We ran SevenNet-0 (machine-learned potential) on Sc3Ru2Ir in P4/mmm and found that its minimum optical phonon frequency ω_min at the Γ point (imaginary modes negative) is 53.12 1/cm.
We ran DFT-LDA on MgYAuAg in F-43m and found that its minimum optical phonon frequency ω_min at the Γ point (imaginary modes negative) is 68.75 1/cm.
We ran MACE-MPA-0 (machine-learned potential) on Y2AgO2 in I4/mmm and found that its minimum optical phonon frequency ω_min at the Γ point (imaginary modes negative) is 68.55 1/cm.
When Heusler MnNi2Al is calculated with HISS, the minimum optical phonon frequency ω_min at the Γ point (imaginary modes negative) is 232.7 1/cm.
We ran DFT-LDA on Ti3N4 (titanium(IV) nitride) in R-3m and found that its minimum optical phonon frequency ω_min at the Γ point (imaginary modes negative) is 48.92 1/cm.
We ran GFN1-xTB (tight binding) on 3R-MoSe2 in R3m (+0.75% uniaxial strain along [11-20]) and found that its minimum optical phonon frequency ω_min at the Γ point (imaginary modes negative) is 129.7 1/cm.
When Cu2AgZn in P4mm is calculated with DFT (PBEsol), the minimum optical phonon frequency ω_min at the Γ point (imaginary modes negative) is 111.5 1/cm.
We ran HSE06+D3(BJ) on ZrPt3S8 in P-3m1 and found that its minimum optical phonon frequency ω_min at the Γ point (imaginary modes negative) is -105.3 1/cm.